Computed values

crystal & space group & system & theory & calculated band gap [eV] \\
\hline
InGaAlTe4 (indium gallium aluminum telluride) & P-4 & P-4 ordering, 67% unlike pairs & HSE06 hybrid DFT & 0.00 \\
GdSc2ZnN (gadolinium scandium zinc nitride) & P4/mmm & under an applied pressure of 7.5 GPa & HSE06 hybrid DFT & 0.00 \\
PtCo2NiGe4 (platinum cobalt nickel germanide) & Pm & - & DFT (PBEsol) & 0.00 \\
SbTeSe3 & P21/m & - & HSE06 hybrid DFT & 0.00 \\
PuNTe & P4/nmm & biaxially strained by +3% in the (001) plane, cell otherwise fixed & HSE06 hybrid DFT & 0.00 \\
Si3Se4 & C2/m & on the lattice of Ge3Se4 & HSE06 hybrid DFT & 0.00 \\
Sb2S7 & P-1 & - & LAK & 1.56 \\
PbMg7S6Se2 & P3m1 & - & HSE06 hybrid DFT & 2.25 \\